Simulation summary

PbIn2Te4 in No. 97 by SCAN -> hole effective mass m_h* harmonically averaged over directions 0.546 m_e
PbSbSe2I in C2/m by DFT-r2SCAN -> hole effective mass m_h* harmonically averaged over directions 0.620 m_e
AuAlSe2 in No. 166 by DFT (LDA) (remark: doubtful) -> hole effective mass m_h* harmonically averaged over directions 0.474 m_e
GeO2 in C2/m by DFT-r2SCAN (remark: doubtful) -> hole effective mass m_h* harmonically averaged over directions 3.595 m_e
Ag3NbS3Se in No. 160 by DFT-r2SCAN -> hole effective mass m_h* harmonically averaged over directions 0.739 m_e
hexagonal delafossite ScCuO2, under uniaxial strain of -0.75% in the [0001] direction by DFT-PBEsol (remark: doubtful) -> hole effective mass m_h* harmonically averaged over directions 2.049 m_e
HgCd7S6Se2 in No. 156 by PBEsol+D3(BJ) -> hole effective mass m_h* harmonically averaged over directions 0.293 m_e
InGa2AlSb4 in I-4 by DFT-r2SCAN -> hole effective mass m_h* harmonically averaged over directions 0.094 m_e, G_VRH 30.57 GPa, Hill Young's modulus E_H 76.57 GPa, C11 80.81 GPa, C12 37.20 GPa
SnGe3O8 in C2/m, -1% uniaxial strain along [100] by GLLB-SC -> hole effective mass m_h* harmonically averaged over directions 1.546 m_e
Mg3Y2LuN3O3 in No. 12 by r²SCAN+D3(BJ) (remark: doubtful) -> hole effective mass m_h* harmonically averaged over directions 0.344 m_e
ScTiTaO6 in P-31c by DFT-r2SCAN -> hole effective mass m_h* harmonically averaged over directions 1.195 m_e, G_VRH 96.66 GPa, Hill Young's modulus E_H 247.6 GPa, C11 373.9 GPa, C12 164.7 GPa
Sr3Ga2Cu2O5Se2 in I4/mmm by DFT-r2SCAN (remark: doubtful: the gap is so narrow that the bands may be inverted) -> hole effective mass m_h* harmonically averaged over directions 0.507 m_e
Sn8TeO7 in No. 8 by mBJ -> hole effective mass m_h* harmonically averaged over directions 0.844 m_e
KBaTeF in P4/nmm by LMBJ (remark: doubtful) -> hole effective mass m_h* harmonically averaged over directions 1.420 m_e
ScAg2SbS4 in No. 10 by DFT-r2SCAN -> hole effective mass m_h* harmonically averaged over directions 0.194 m_e, median ħω of optical transitions 3.310 eV
AuCl3 in No. 14, at p = 4 GPa by DFT (LDA) (remark: doubtful) -> hole effective mass m_h* harmonically averaged over directions 2.052 m_e
RbMg4Sb3 in P4/mmm, -1% uniaxial strain along [001] by AM05 -> hole effective mass m_h* harmonically averaged over directions 0.532 m_e, strain energy per atom 0.282 meV per atom, tension-positive uniaxial stress -0.282 GPa
alpha-oxygen (O), at p = 1.5 GPa by HSE06+D3 -> hole effective mass m_h* harmonically averaged over directions 4.034 m_e, maximum local spin moment 0.831 μB
Cu4B4TeSSe6 in P1 by BEEF-vdW -> hole effective mass m_h* harmonically averaged over directions 0.384 m_e
Rb2NaLaF6 in No. 87 by DFT-HSE06 (remark: doubtful) -> hole effective mass m_h* harmonically averaged over directions 6.886 m_e
Cd3STe2 in No. 44, ε_biax = -2% in the (001) plane by DFT-r2SCAN (remark: doubtful) -> hole effective mass m_h* harmonically averaged over directions 0.229 m_e
Pb4CdSeTe4 in No. 139 by DFT (LDA) (remark: doubtful) -> hole effective mass m_h* harmonically averaged over directions 0.155 m_e
B2PAs in No. 122 by DFT-r2SCAN -> hole effective mass m_h* harmonically averaged over directions 0.248 m_e
C3H3BrN2O3 in No. 11, under biaxial strain of +1% in the (100) plane, other dimensions fixed by rVV10 (remark: doubtful) -> hole effective mass m_h* harmonically averaged over directions 3.003 m_e